ErMn₂Si₂(101) slab (I4/mmm, No. 139), terminated by a half layer of Er over Mn / r2SCAN / E_surf: 2.00 J m⁻²